Computed values

crystal  space group  system  method  result  expt.
Al3O6V  P-1  (1-11) slab  r2SCAN+U  surface energy 1.70 J/m2  -
InO4P  Pnma  -  HSE  calculated least direct gap 5.05 eV; density 4.64 g/cm³; energy above competing phases -47 meV/atom  InO4P (orthorhombic, Cmcm): density 4.9 g/cm³ (298 K)
Co8Hf3Nb  R3m  -  r²SCAN  elongation of the equilibrium shape 1; flatness of the equilibrium shape 1; mean surface energy of the equilibrium shape 2.57 J/m²; formation energy of a 5 nm particle 0.059 eV per atom; sphericity of the equilibrium shape 0.98  -
tetragonal In2S3  -  Zn_{In}  the study of a defect (r2SCAN, against HSE06's band edges, with one trapped carrier's self-interaction removed)  defect's formation energy in mid-gap, under the growth that favours it 1.31 eV  -